{"formula": "gas-phase dissociation SiMe2(iPr) → SiMe(iPr) + CH3", "xc": "CCSD(T)//ωB97X-D3(BJ)", "remark": "not checked against measurements", "bond dissociation energy at 0 K [eV]": 2.67}
{"formula": "gas-phase dissociation In(dmp) → In + dmp", "case": "dmp: 3-dimethylaminopropyl", "xc": "B2GP-PLYP-D3(BJ)//ωB97X-D3(BJ)", "remark": "not checked against measurements", "bond dissociation energy at 0 K [eV]": 2.53}